| Crystal | Space group | System | Theory | Calculated band gap [eV] | experimental value |
|---|---|---|---|---|---|
| Nb3MoN2 | P3m1 | - | HSE06 | 0.00 | - |
| Ag4Hg2S3SeSn2Te4 | Cm | under an applied pressure of 2 GPa | PBE0 | 1.44 | - |
| CdLi2S2Se2Si | Fmm2 | - | HSE06 | 2.97 | - |
| Be3Cd5S7Te | Cm | - | M11 | 7.01 | - |
| MgMnSe2 | P-4m2 | under an applied pressure of 6 GPa | HSE06 | 2.26 | - |
| HgCN2 | P21/c | -1.5% biaxial strain in the (001) plane, other dimensions held | HSE06 | 3.02 | - |
| Ag2AuNi | P4/mmm | under an applied pressure of 3 GPa | r2SCAN | 0.00 | - |
| CaGa3Ni4 | R-3m | - | PBEsol | 0.00 | - |
| HgMg3S6Zn2 | P1 | ordering with Cm symmetry, 40% of pairs unlike | GW (G0W0 from r2SCAN) | 3.23 | - |
| C2CuK2O6 | Fdd2 | under an applied pressure of 6 GPa | PBEsol+DMFT | 3.43 | - |
| arsenic(II) sulfide | C2/c | - | rev-vdW-DF2 | 1.38 | AsS (α-realgar, P21/c): band gap 2.4 eV |
| Cu2SiTe3 | Imm2 | under an applied pressure of 2 GPa | r2SCAN | 0.00 | - |
| La2Ni4ZnGa3 | P-4m2 | - | SCAN | 0.00 | - |
| C34H42N6NiS4 | P-1 | - | r2SCANh | 1.17 | - |
| GaBNP | C2/m | - | vdW-DF2 | 1.55 | - |
| FeZnPb2O6 | R3 | -1.5% uniaxial strain along [0001] | HSE06 | 0.00 | - |
| Hf3Mn2Pd | P4/mmm | - | PBEsol+DMFT | 0.00 | - |
| GaAl4N2Sb3 | R3m | - | PBEsol | 0.00 | - |
| Ge5Se7 | C2/m | +1% [100] uniaxial strain | r2SCAN | 0.00 | - |
| GeN8Si4Sn | Pm | -1% [100] uniaxial strain | r2SCAN | 3.36 | - |
| Mn3N | P6322 | (10-10)-plane biaxial strain: +1.6% | HLE17 | 0.00 | - |
| N3ScW | Pmc21 | - | RS-DDH | 1.99 | - |
| CdGeTeO6 | P312 | - | HSE06 | 3.74 | - |
| Na2IrF6 | P-31m | at 5 GPa | r2SCAN | 0.41 | - |
| In4SSeTe2 | R3m | (0001)-plane biaxial strain: +2.25% | r2SCAN+D4 | 0.31 | - |
| Co4GeSi3V2 | Amm2 | - | HSE06 | 0.00 | - |
| Mg3O6Sc2 | R3m | - | optPBE-vdW | 2.56 | - |
| trilead tetraoxide | Pbam | (001)-plane biaxial strain: -1% | HSE06 | 2.00 | unstrained Pb3O4 (P42/mbc): band gap 2.1 eV (diffuse reflectance spectroscopy) |
| La3TaS7 | Cmcm | +1% biaxial strain in the (001) plane | M06-2X | 4.42 | - |
| BiLi3Se4 | Cmmm | - | HSE06 | 0.00 | - |
| AlAuCuInTe4 | I-4 | (110)-plane biaxial strain: -1.6% | HSE06 | 0.74 | - |
| MgZn5Se2Te4 | P3m1 | on the lattice of MgCd5Se2Te4 | HSEsol | 1.17 | - |